Mg2CdZnO4 (I-42m), electrons by HSE06+SOC -> maximum PF/τ at room temperature 2.3 ×10¹⁰ W/(m K² s), maximum PF/τ at 600 K 6.3 ×10¹⁰ W/(m K² s), maximum PF/τ at 900 K 11 ×10¹⁰ W/(m K² s)